{"formula": "gallium zinc oxide (amorphous, 1 Ga per 1 Zn)", "case": "O atom (bonded to 1 Ga and 2 Zn; 3.72 Å from the defect) at interstitial H (charge +1; as a hydroxyl; nearest metals Ga at 2.4 Å, Ga at 2.5 Å, Zn at 2.8 Å, Zn at 2.8 Å and Ga at 3.0 Å)", "xc": "r²SCAN", "remark": "such values missed their lab check; a learned potential made the glass", "¹⁷O QCC (C_Q) [MHz]": 5.11, "quadrupole asymmetry parameter η": 0.34}
{"formula": "m-hafnium(IV) oxide", "case": "Li_i-C_O complex, charge +1, on the O site with 4 Hf at 2.14 to 2.25 Å, atom: C with 1 O at 1.63 Å, 4 Hf at 2.13 to 2.33 Å and 1 Li at 2.26 Å, part of the defect", "xc": "PBEsol ΔSCF on r²SCAN geometries", "remark": "such values missed their lab check", "C 1s binding energy minus that of interstitial carbon in charge state +4 [eV]": -8.43}
{"formula": "SiO2/Si(111) interface", "case": "Si atom (bonded to 3 Si at 2.35 to 2.36 Å; 0.0 Å from the defect's centre; 0.7 Å into the Si from the interface) at a Si dangling bond (backed by three Si, a centre of the Pb family) (charge -1; 0.7 Å into the Si from the interface) in a stack", "xc": "PBEsol ΔSCF on HSE06 geometries", "remark": "atoms' shifts narrowly missed their lab check; one small model of the interface; the frozen core made Si's shifts 12% too large in test molecules", "defect-induced shift in the Si 2p binding energy of the same atom [eV]": -1.25, "initial-state Si 2p binding energy shift relative to the same atom in the defect-free structure [eV]": -0.98, "Si 2p ΔBE, final-state part (with defect minus without, same atom) [eV]": -0.27}
{"formula": "amorphous 1:3:2 indium-gallium-zinc oxide", "case": "O atom (bonded to 1 In, 1 Ga and 1 Zn at 1.85 to 2.05 Å), no defects, quench #8", "xc": "LAK on r²SCAN geometries", "remark": "such values missed their lab check; a learned potential made the glass", "¹⁷O QCC (C_Q) [MHz]": 4.55}